- SrPt₂Cd₃ (P6/mmm, #191): DFT-PBEsol elastic constant C33 191.7 GPa, elastic constant C44 41.98 GPa, Poisson's ratio (Hill average) 0.325, longitudinal speed of sound in a polycrystal 3.618 km/s, transverse speed of sound in a polycrystal 1.843 km/s, elastic Debye temperature 221.5 K
- Ti₂InB₂ (Cmmm, #65): DFT-PBEsol volume 12.3 Å³/atom
- ZrHf₂Ru (P4mm, #99), with the lattice vectors of ZrTa₂Ru: optPBE-vdW density of states within about 0.2 eV of the Fermi level 1.053 states/eV per atom, mean Fermi velocity 3.846 10⁵ m/s
- Sr₂HfPtO₆ (C2/m, #12), +3% biaxial strain in (001), no Poisson relaxation: r2SCAN+D3(BJ)-ATM mean electronic relative permittivity 5.229, long-wavelength refractive index (mean over directions) 2.287
- IrPt₂Al₂ (P-3m1, #164): DFT-PBEsol volume 15.0 Å³/atom
- L10 AuCu (P4/mmm): HSEsol density of states within about 0.2 eV of the Fermi level 0.203 states/eV per atom, mean Fermi velocity 12.16 10⁵ m/s
- KB2NbO6 (R-3): N12 (remark: without LO-TO splitting) highest zone-center phonon frequency 1246 cm-1
- Cd₅Se₃Te₂ (R3m, #160): DFT-PBEsol lowest optical phonon at the zone centre (negative if imaginary) 20.83 cm⁻¹
- RbMg₄P₂As (P4/mmm, #123): DFT (r2SCAN) formation energy -0.79 eV/atom
- CdHgZn2S4 (P-42m): hybrid DFT (HSE06) formation energy -0.73 eV/atom
- Ni₅Al₃ (Cmmm, #65), +3% biaxial strain in (010), no Poisson relaxation: optB88-vdW density of states within about 0.2 eV of the Fermi level 0.514 states/eV per atom, energy relative to the unstrained cell 22.26 meV/atom, mean in-plane stress, positive in tension 9.427 GPa
- CdZn₂In₂O₆ (R3m, #160), pressure: 10 GPa: DFT-PBEsol lowest optical phonon at the zone centre (negative if imaginary) 29.19 cm⁻¹
- Rh2O3(II)-type Ga₂O₃, uniaxial ε_[001] = +2%, ε_⊥ = 0: DFT-PBEsol lowest optical phonon at the zone centre (negative if imaginary) 130.0 cm⁻¹
- MgZn₅O₆ (P-3m1, #164): rigid-ion Morse (force field) (remark: without LO-TO splitting) highest zone-center phonon frequency 718 cm-1
- Pt₂P₃N (P2₁, #4), uniaxial [010] strain of -1.5%: hybrid DFT (HSE06) theoretical smallest direct gap 1.354 eV
- Ag7Cu (Fmmm): hybrid DFT (HSE06) density of states within about 0.2 eV of the Fermi level 0.251 states/eV per atom
- BaSrCa2Bi2O (I4mm): MACE-MPA-0 (machine-learned potential) bulk modulus 39 GPa
- Ge₄Si₃C (Pm, #6), -2.4% equibiaxial strain in (100): HSE12 volume 17.8 Å³/atom
- Hf₂AuB₂ (Cmmm, #65): PET-OMAD-S (machine-learned potential) (remark: without LO-TO splitting) highest zone-center phonon frequency 854 cm-1
- GaN (R3m, #160), -1.6% equibiaxial strain in (0001): DFT-PBEsol lowest optical phonon at the zone centre (negative if imaginary) 85.88 cm⁻¹, mean electronic relative permittivity 5.861, long-wavelength refractive index (mean over directions) 2.421, birefringence (extraordinary less ordinary index) 0.050; vs experiment: unstrained GaN (P63mc): electronic permittivity 5.5; unstrained GaN (wurtzite, P63mc): refractive index 2.33 (visible range)
- BaPbF₆ (R-3, #148), +2.25% [1-100]/[0001] shear strain: HSE12s theoretical band gap 5.76 eV
- Sr₂AuSb (P4/mmm, #123): PET-OMAD-S (machine-learned potential) formation energy -0.84 eV/atom
- CaCrMnP₂ (I-4m2, #119), +3% biaxial strain in (100), no Poisson relaxation: SCAN+rVV10 net magnetic moment 0.79 μB/atom
- Sr₂SiO₄ (Fddd, #70): DFT-PBEsol volume 14.9 Å³/atom